ordered Si<sub>1.5</sub>Ge<sub>0.5</sub>C (space group Cm); DFT (PBE); N(E) within ~0.4 eV of E<sub>F</sub> 0.168 states/eV per atom
B2 RhAl; DFT (PBEsol); ρ 8.191 g/cm³; average nearest-neighbor distance ⟨d<sub>NN</sub>⟩ 2.576 angstrom; a 2.975 angstrom; mean bond length between the Rh site and its 8 nearest neighbours 2.576 angstrom; vs experiment: density = 8.1 g/cm³ (X-ray), a = 2.99 Å (CsCl type)
Sr<sub>5</sub>Fe<sub>2</sub>V<sub>3</sub>O<sub>14</sub> (space group P-3m1); PBE+U; atomic volume 14.1 Å³ per atom
PbSi<sub>3</sub>C<sub>2</sub>Ge<sub>2</sub> (space group Cmm2), uniaxial [001] strain of -3%, laterally clamped; GFN1-xTB (tight binding); N(E) within ~0.2 eV of E<sub>F</sub> 0.262 states/eV per atom; total energy per atom referenced to zero strain 8.128 meV/atom; axial stress under uniaxial loading (tensile positive) -5.045 GPa